DFT results

crystal	symmetry	theory	result	experimental value
Ba1 Ga2 Pd5	Immm, #71	DFT (r2SCAN)	ρ × λ (worst axis) 28.8 ×10⁻¹⁶ Ω m²	-
Ca2 Ga3 Ru2	C2/m, #12	DFT (r2SCAN)	formation energy -0.39 eV/atom	-
Co1 Lu3	Pnma, #62	DFT (r2SCAN)	cell volume per atom 23.1 Å^3/atom	-
Co1 Fe3	P4/nmm, #129	DFT (r2SCAN)	total magnetic moment per atom 2.48 μB/atom	Co1 Fe3 (phase not stated): saturation moment per atom = 2.5 μB (approximate peak value of Fe-Co alloys near this composition)